Calculated properties

[r2SCAN] molybdenum zinc nitride (Mo3Zn2N) (P4_132), interstitial C (remark: with one N atom pushed out of its site): binding energy of a single interstitial C atom = -3.14 eV, volume occupied by a single inserted C atom = 11.7 Å³